DFT results

## ordered In0.25Ga0.25Al0.5N (space group P-42m, #111)
DFT-PBEsol results
shear modulus (Hill average): 92.78 GPa
Young's modulus (Hill average): 237.4 GPa
elastic constant C11: 254.4 GPa
elastic constant C12: 143.1 GPa
elastic constant C13: 143.8 GPa